YAl5N6 [P-3m1], on the lattice of YGa5N6; rSCAN; electron effective mass m*: 0.62 mₑ
hexagonal InTe [#194]; PBE+D3(BJ) (remark: doubtful: the gap is so narrow that the bands may be inverted); electron effective mass m*: 0.25 mₑ [experiment: InTe (tetragonal, I4/mcm): electron mass = 0.09 m_e]
trigonal In₂GaAl₃N₆ [#157], P31m configuration, 33% heteroatomic pairs; DFT-PBE; electron effective mass m*: 0.17 mₑ
orthorhombic YAgSTe [#25], biaxial ε_∥ = -2%, (001) plane; DFT-PBEsol (remark: doubtful: the gap is so narrow that the bands may be inverted); electron effective mass m*: 0.53 mₑ